Simulation summary

Calculations on an O atom (neighbours Ga at 1.88 Å (which has 4 O), Ga at 1.92 Å (5 O), In at 2.11 Å (4 O); 3.41 Å from the defect) at an O vacancy (charge 0; the missing O was bonded to 2 In and 2 Zn; nearest metals In at 1.8 Å, In at 2.2 Å, Zn at 2.5 Å and Zn at 2.6 Å) in low-density a-InGaZnO₄ (ρ = 5.24 g/cm³) with LAK on r2SCAN geometries (remark: such values missed their lab check; a learned potential made the glass) yield a quadrupole coupling C_Q of ¹⁷O of 3.05 MHz and a field-gradient asymmetry η of 0.73. With LAK on r2SCAN geometries, we obtain for an O atom (bonded to 2 Ga and 1 Zn at 1.84 to 1.97 Å) in a-InGaZnO (In:Ga:Zn = 2:2:1) (pristine, quenched model 2) (remark: such values missed their lab check; a learned potential made the glass) a quadrupole coupling C_Q of ¹⁷O of 5.23 MHz. Calculations on an O atom (bonded to 4 Zn; 3.62 Å from the defect) at an O vacancy (charge +2; the missing O was bonded to 1 Ga and 3 Zn; nearest metals Zn at 1.9 Å, Zn at 2.4 Å, Ga at 2.8 Å, Zn at 3.0 Å and Zn at 3.1 Å) in a-InGaZnO (In:Ga:Zn = 1:3:6) with DFT-r2SCAN (remark: such values missed their lab check; a learned potential made the glass) yield a quadrupole coupling C_Q of ¹⁷O of 2.24 MHz and a field-gradient asymmetry η of 0.78. With HSE06 on r2SCAN geometries, we obtain for an O atom (bonded to 2 In and 2 Ga at 1.92 to 2.36 Å) in amorphous In-Ga-Zn oxide (In:Ga:Zn = 2:3:1) (defect-free, quenched sample 1) (remark: such values missed their lab check; a learned potential made the glass) a quadrupole coupling C_Q of ¹⁷O of 2.55 MHz.